Q: What does r2SCAN give for 193Ir Mössbauer spectroscopy of Ir2 Pd1 Zn9 (P4/mmm, #123)?
A: The quadrupole splitting (Ir) is -0.34 mm/s, the field gradient Vzz (Ir) is -2.20 ×10²¹ V/m² and the field gradient's asymmetry (Ir) is 0.00.

Task: estimate the r2SCAN result for the 197Au Mössbauer spectrum of Nb4AuInC2 (P-6m2).
Answer: quadrupole splitting (Au) -3.76 mm/s, field gradient Vzz (Au) -35.4 ×10²¹ V/m² and field gradient's asymmetry (Au) 0.00

Q: What does r2SCAN give for 193Ir Mössbauer spectroscopy of Fe1 Ir1 Nb1 Pt1 (I4̄m2, #119)?
A: The quadrupole splitting (Ir) is 0.01 mm/s.

Task: estimate the r2SCAN result for 197Au Mössbauer spectroscopy of Au1 N1 V3 (Cmmm, #65).
Answer: quadrupole splitting (Au) 0.85 mm/s, field gradient Vzz (Au) 7.13 ×10²¹ V/m² and field gradient's asymmetry (Au) 0.90

Task: estimate the r2SCAN result for 193Ir Mössbauer spectroscopy of Ir1 Nb6 Rh5 (Immm, #71).
Answer: quadrupole splitting (Ir) 0.49 mm/s, field gradient Vzz (Ir) 3.16 ×10²¹ V/m² and field gradient's asymmetry (Ir) 0.17

Q: What does r2SCAN give for 193Ir Mössbauer spectroscopy of Ir1 Mg1 Rh1 V1 (P4mm, #99)?
A: The quadrupole splitting (Ir) is 2.32 mm/s, the field gradient Vzz (Ir) is 15.0 ×10²¹ V/m² and the field gradient's asymmetry (Ir) is 0.00.

Q: What does r2SCAN give for the 193Ir Mössbauer spectrum of Ca2Ir2ZnAl (Ibam)?
A: The quadrupole splitting (Ir) is 0.53 mm/s, the field gradient Vzz (Ir) is 3.11 ×10²¹ V/m² and the field gradient's asymmetry (Ir) is 0.82.

Task: estimate the r2SCAN result for 193Ir Mössbauer spectroscopy of Ir1 Ni1 Rh1 W1 (I4̄m2, #119).
Answer: quadrupole splitting (Ir) 0.25 mm/s, field gradient Vzz (Ir) 1.60 ×10²¹ V/m² and field gradient's asymmetry (Ir) 0.00